Task: estimate the DFT-r2SCAN result for ScAlTiO5 (space group Cm).
Answer: density 3.82 g/cm³ and cohesive energy 6.73 eV/atom

Task: estimate the DFT-r2SCAN result for MnCo2Ir intermetallic (space group No. 225).
Answer: density 11.93 g/cm³, energy above competing phases 83 meV/atom, cohesive energy 5.10 eV/atom and states at Fermi level 0.43 per eV per atom

Task: estimate the DFT-r2SCAN result for molybdenum silver silicide (MoAgSi2) (space group No. 99).
Answer: density 7.36 g/cm³, energy above competing phases 349 meV/atom, cohesive energy 4.46 eV/atom and states at Fermi level 0.47 per eV per atom

Task: estimate the r2SCAN+rVV10 result for copper gold tantalum selenide (CuAuTa2Se5) (space group No. 156).
Answer: density 9.06 g/cm³, energy above competing phases 156 meV/atom, cohesive energy 4.79 eV/atom and states at Fermi level 0.48 per eV per atom

Task: estimate the DFT-r2SCAN result for gallium molybdenum nitride (GaMo3N5) (space group No. 11).
Answer: density 7.27 g/cm³, energy above competing phases 100 meV/atom, cohesive energy 5.33 eV/atom and states at Fermi level 0.08 per eV per atom

Task: estimate the r2SCAN+rVV10 result for Mn2Zn3Sb4 (space group Cm).
Answer: density 6.40 g/cm³, energy above competing phases 57 meV/atom, cohesive energy 2.65 eV/atom and states at Fermi level 0.28 per eV per atom

Q: What does DFT-r2SCAN give for BaMnRuH6 (space group P63mc)?
A: The density is 4.19 g/cm³, the energy above competing phases is 109 meV/atom and the cohesive energy is 3.13 eV/atom.

Task: estimate the DFT-r2SCAN result for O5Pd2SiZn (space group No. 17).
Answer: density 5.75 g/cm³, energy above competing phases 47 meV/atom, cohesive energy 4.77 eV/atom and states at Fermi level 0.08 per eV per atom

Task: estimate the r2SCAN+rVV10 result for thallium indium telluride (Tl9InTe6) (space group No. 87).
Answer: density 8.91 g/cm³, energy above competing phases 6 meV/atom and cohesive energy 2.80 eV/atom

Q: What does DFT-r2SCAN give for V2GaSn intermetallic (space group No. 123)?
A: The density is 7.17 g/cm³, the energy above competing phases is 149 meV/atom, the cohesive energy is 3.93 eV/atom and the states at Fermi level is 0.52 per eV per atom.

Q: What does r2SCAN+rVV10 give for CaGeO4 (space group No. 14)?
A: The density is 4.44 g/cm³, the energy above competing phases is 93 meV/atom and the cohesive energy is 5.03 eV/atom.

Task: estimate the DFT-r2SCAN result for zinc blende iron monoarsenide (space group No. 216).
Answer: density 5.14 g/cm³, cohesive energy 3.55 eV/atom and states at Fermi level 0.048 per eV per atom
In experiments on FeAs (Pnma), the density is 7.83 g/cm³ (298 K).

Task: estimate the r2SCAN+rVV10 result for lutetium indium phosphide (Lu2In3P5) (space group No. 166).
Answer: density 6.77 g/cm³, energy above competing phases 211 meV/atom, cohesive energy 4.21 eV/atom and states at Fermi level 0.22 per eV per atom

Q: What does DFT-r2SCAN give for Ge3N5Sc (space group No. 176)?
A: The density is 4.63 g/cm³, the energy above competing phases is 54 meV/atom and the cohesive energy is 4.96 eV/atom.

Q: What does r2SCAN+U+rVV10 give for BiFe3O6 (space group Pbcm)?
A: The density is 7.00 g/cm³ and the energy above competing phases is 20 meV/atom.

Q: What does DFT-r2SCAN give for cobalt germanide (Co5Ge2) (space group No. 12)?
A: The density is 9.05 g/cm³, the cohesive energy is 4.43 eV/atom and the states at Fermi level is 0.748 per eV per atom.

Task: estimate the DFT-r2SCAN result for La2Sc3Ni5 intermetallic (space group No. 11).
Answer: density 6.35 g/cm³, energy above competing phases 29 meV/atom, cohesive energy 4.69 eV/atom and states at Fermi level 0.66 per eV per atom

Q: What does DFT-r2SCAN give for rubidium cerium mercury oxide (RbCe3HgO7) (space group No. 12)?
A: The density is 6.52 g/cm³ and the cohesive energy is 5.71 eV/atom.

Task: estimate the r2SCAN+U result for silver vanadium oxide (AgV2O5) (space group No. 59).
Answer: density 4.85 g/cm³ and energy above competing phases 11 meV/atom

Task: estimate the DFT-r2SCAN result for PdTaBO6 (space group P2/m).
Answer: density 7.11 g/cm³, energy above competing phases 87 meV/atom and cohesive energy 5.94 eV/atom

Q: What does r2SCAN+U give for GeO5Ti2 (space group No. 129)?
A: The density is 3.26 g/cm³ and the energy above competing phases is 195 meV/atom.

Task: estimate the DFT-r2SCAN result for Ta20Os7Au3 intermetallic (space group No. 38).
Answer: density 18.16 g/cm³, cohesive energy 7.82 eV/atom and states at Fermi level 0.636 per eV per atom

Q: What does DFT-r2SCAN give for Zn2V2O7 (space group P-1)?
A: The density is 4.22 g/cm³, the energy above competing phases is 13 meV/atom and the cohesive energy is 5.16 eV/atom.

Task: estimate the DFT-r2SCAN result for Fe5Ga (space group Cmmm).
Answer: density 7.99 g/cm³, energy above competing phases 23 meV/atom, cohesive energy 4.43 eV/atom and states at Fermi level 0.52 per eV per atom